{"formula": "Hf3Zr2S6Te4", "sg": "Cm", "case": "two-dimensional crystal, 1L", "xc": "rev-vdW-DF2", "remark": "doubtful: it includes the strain energy of another functional's geometry", "ΔHf [eV atom⁻¹]": -1.3}
{"formula": "Ru2CoAl3", "sg": "P4/mmm", "xc": "DFT (r2SCAN)", "remark": "doubtful: it includes the strain energy of another functional's geometry", "ΔHf [eV atom⁻¹]": -0.7}
{"formula": "In3BN4", "sg": "P63mc", "xc": "r2SCAN+D4", "ΔHf [eV atom⁻¹]": -0.2}
{"formula": "YPd2Sb", "sg": "P63/mmc", "xc": "hybrid DFT (HSE06)", "remark": "doubtful: it includes the strain energy of another functional's geometry", "ΔHf [eV atom⁻¹]": -1.1}